First-principles data

At the r²SCAN level, the (151) facet of TaNi5 (space group Cmmm, #65) (spin-paired calculation) shows a surface energy σ of 2.55 J m⁻².
According to r²SCAN, the (201) facet of Sc5Si4 (space group P41212, #92) has a surface energy σ of 1.52 J m⁻².
At the r²SCAN+rVV10 level, the (101) facet of CaGaP (space group Pnma, #62) shows a surface energy σ of 0.94 J m⁻².
According to r²SCAN+rVV10, the (001) facet of Na6LiBa2 (space group C2/m, #12) has a surface energy σ of 0.28 J m⁻².